{"compound": "PuAgCsSe3", "space_group": "Cmcm, No. 63", "method": "r2SCAN+rVV10", "total magnetic moment per atom [μ_B/atom]": 0.00}
{"compound": "VPdTe6", "space_group": "P-1, No. 2", "method": "r2SCAN+rVV10", "total magnetic moment per atom [μ_B/atom]": 0.00}
{"compound": "GaInNiF6", "space_group": "P312, No. 149", "method": "r2SCAN+U", "total magnetic moment per atom [μ_B/atom]": 0.22}
{"compound": "Pt3SrBa3", "space_group": "R-3, No. 148", "method": "r2SCAN", "total magnetic moment per atom [μ_B/atom]": 0.05}
{"compound": "RhGdSi3", "space_group": "I4mm, No. 107", "method": "r2SCAN", "total magnetic moment per atom [μ_B/atom]": 0.00}
{"compound": "Sc2FeSn2", "space_group": "C2/m", "method": "r2SCAN", "total magnetic moment per atom [μ_B/atom]": 0.00}
{"compound": "HfNp3K4S8", "space_group": "R-3m, No. 166", "method": "r2SCAN+rVV10", "total magnetic moment per atom [μ_B/atom]": 0.00}
{"compound": "CdNa3F6", "space_group": "R-3, No. 148", "method": "r2SCAN", "total magnetic moment per atom [μ_B/atom]": 0.10}
{"compound": "NpTl3I2Br6", "space_group": "C2/m, No. 12", "method": "r2SCAN+U", "total magnetic moment per atom [μ_B/atom]": 0.00}
{"compound": "Ti4GdCa3O12", "space_group": "Pm, No. 6", "method": "r2SCAN+U", "total magnetic moment per atom [μ_B/atom]": 0.30}
{"compound": "SnCu3Cs2F12", "space_group": "P21/c, No. 14", "method": "r2SCAN+U", "total magnetic moment per atom [μ_B/atom]": 0.00}
{"compound": "Ga2Mn2V3", "space_group": "R-3m, No. 166", "method": "r2SCAN", "total magnetic moment per atom [μ_B/atom]": 0.00}
{"compound": "MnRbCsF5", "space_group": "Pmmm, No. 47", "method": "r2SCAN+U", "total magnetic moment per atom [μ_B/atom]": 0.00}
{"compound": "CrVSi4", "space_group": "C2/m, No. 12", "method": "r2SCAN", "total magnetic moment per atom [μ_B/atom]": 0.00}
{"compound": "ZrCeBa3S6", "space_group": "R-3c, No. 167", "method": "r2SCAN+rVV10", "total magnetic moment per atom [μ_B/atom]": 0.00}
{"compound": "Ni3Cu", "space_group": "P4/mmm", "method": "r2SCAN", "total magnetic moment per atom [μ_B/atom]": 0.00}
{"compound": "PdVTi", "space_group": "P4/nmm, No. 129", "method": "r2SCAN", "total magnetic moment per atom [μ_B/atom]": 0.00}
{"compound": "Tl2CuCo3F12", "space_group": "P1", "method": "r2SCAN+U", "total magnetic moment per atom [μ_B/atom]": 0.00}
{"compound": "NpAgLi2Cl8", "space_group": "P-1, No. 2", "method": "r2SCAN+rVV10", "total magnetic moment per atom [μ_B/atom]": 0.17}
{"compound": "In3MnO6", "space_group": "R-3, No. 148", "method": "r2SCAN+U", "total magnetic moment per atom [μ_B/atom]": 0.40}
{"compound": "MnNa2Te2", "space_group": "Ibam, No. 72", "method": "r2SCAN+rVV10", "total magnetic moment per atom [μ_B/atom]": 0.00}
{"compound": "ordered MnTe1.5Se0.5", "space_group": "Pm, No. 6", "method": "r2SCAN+rVV10", "total magnetic moment per atom [μ_B/atom]": 1.04}
{"compound": "Cr4ZnAlC2", "space_group": "P-6m2", "method": "r2SCAN", "total magnetic moment per atom [μ_B/atom]": 0.00}
{"compound": "PuPa3K3Te8", "space_group": "R-3m, No. 166", "method": "r2SCAN+rVV10", "total magnetic moment per atom [μ_B/atom]": 0.00}
{"compound": "InCu14Mn", "space_group": "Amm2, No. 38", "method": "r2SCAN", "total magnetic moment per atom [μ_B/atom]": 0.00}
{"compound": "Cu2Tl2TeO6", "space_group": "C2/m, No. 12", "method": "r2SCAN", "total magnetic moment per atom [μ_B/atom]": 0.00}
{"compound": "PdMn2Te4", "space_group": "C2/m, No. 12", "method": "r2SCAN", "total magnetic moment per atom [μ_B/atom]": 0.00}
{"compound": "VTi3Li3O8", "space_group": "C2/m, No. 12", "method": "r2SCAN+U", "total magnetic moment per atom [μ_B/atom]": 0.00}
{"compound": "IrK3F7", "space_group": "Cm, No. 8", "method": "r2SCAN", "total magnetic moment per atom [μ_B/atom]": 0.09}
{"compound": "Mn3Gd2Sb4S12", "space_group": "P-1, No. 2", "method": "r2SCAN", "total magnetic moment per atom [μ_B/atom]": 0.00}
{"compound": "Co2ZrPa", "space_group": "Amm2, No. 38", "method": "r2SCAN", "total magnetic moment per atom [μ_B/atom]": 0.00}
{"compound": "ZrUBa2O6", "space_group": "C2/m, No. 12", "method": "r2SCAN+U", "total magnetic moment per atom [μ_B/atom]": 0.00}